First-principles data

GaTbI [No. 164] / r²SCAN+D4 / ρ_calc 6.79 g/cc / energy relative to competing phases -65 meV atom⁻¹ / DOS(EF) 0.20 per eV per atom
Hf3Se2 [I4/mmm] / r²SCAN+rVV10 / magnetization M 0.0 μB per atom